{"compound": "bare (110)-oriented copper surface", "system": "ordered monolayer of the phosphonic acid C4H11O3P (R-PO(OH)2 → RPO3H* + ½ H2, R = butyl), areal density 4.46 nm⁻², 2-molecule supercell", "method": "optB88-vdW on rev-vdW-DF2 geometries", "remark": "not checked against measurements; a thicker slab binds a little more weakly", "grafting energy per molecule from the vapour onto the ungrafted surface (favourable when negative) [eV]": -2.49}
{"compound": "bare tetragonal SrTiO3(001), SrO-ended", "system": "ordered monolayer of the alcohol C8H18O (R-OH → RO* + H*, R = octyl, H* on a surface anion), areal density 4.95 nm⁻², 3-molecule supercell", "method": "BEEF-vdW on rev-vdW-DF2 geometries", "remark": "not checked against measurements", "grafting energy per molecule from the vapour onto the ungrafted surface (favourable when negative) [eV]": -1.50}
{"compound": "unmodified RuAl (110) surface", "system": "ordered monolayer of the amine C12H27N (R-NH2 → RNH2*, R = dodecyl), areal density 5.32 nm⁻², 2-molecule supercell", "method": "BEEF-vdW on rev-vdW-DF2 geometries", "remark": "not checked against measurements; r2SCAN+rVV10's magnetism here may be an artefact", "grafting energy per molecule from the vapour onto the ungrafted surface (favourable when negative) [eV]": -1.25, "substrate workfunction (WF) before SAM deposition [eV]": 4.91}
{"compound": "bare Ag(111)", "system": "ordered monolayer of the carboxylic acid C12H24O2 (R-COOH → RCOO* + ½ H2, R = undecyl), 3.97 molecules per nm², 2 per cell", "method": "r2SCAN+rVV10 on rev-vdW-DF2 geometries", "remark": "not checked against measurements", "grafting energy per molecule from the vapour onto the ungrafted surface (favourable when negative) [eV]": -1.30, "substrate workfunction (WF) before SAM deposition [eV]": 4.53}